Simulation summary

We ran GGA-PBE on SrCuZnGe2 (space group I-4m2, no. 119) ((001)-plane biaxial strain: +1.5%) and found that its average volume per atom is 20 Å3/atom.
We ran Stillinger-Weber (force field) on Cd2SSe (space group R3m, no. 160) and found that its G_Hill is 35.93 GPa, its Young's modulus (Voigt–Reuss–Hill average) is 89.13 GPa, its elastic stiffness c11 is 107.9 GPa, its elastic stiffness c12 is 33.72 GPa, its elastic stiffness c13 is 30.07 GPa and its elastic stiffness c33 is 111.6 GPa.
When BaSrIrO4 (space group I4mm, no. 107) ((001)-plane biaxial strain: +2.4%, cell clamped out of plane) is calculated with MACE-MPA-0 (machine-learned potential), the strain energy Es is 12.39 meV atom⁻¹ and the average in-plane stress (tensile positive) is 5.150 GPa.
When ZrSnTe4 (space group P-3m1, no. 164) ((0001)-plane biaxial strain: +1%, cell clamped out of plane) is calculated with vdW-DF-cx, the near-Fermi-level density of states (DOS, window half-width ≈ 0.2 eV) is 0.324 states/eV per atom.